First-principles data

rutile tin dioxide [No. 136], Sb dopant on a Sn site paired with a N dopant on an O site, charge +1, spin 1/2, about Cs symmetry, nucleus: Sb with 5 O at 1.98 to 2.01 Å and 1 N at 2.07 Å, part of the defect, 2.07 Å from the atom with the most spin / r2SCAN on HSE06 geometries (remark: the isotropic part lacks core polarization; in a test radical the isotropic part was over 25% off the all-electron value) / ¹²¹Sb isotropic hyperfine parameter a: -234 MHz / axial hyperfine parameter b of ¹²¹Sb (A∥ = A$_{iso}$ + 2b): -9.70 MHz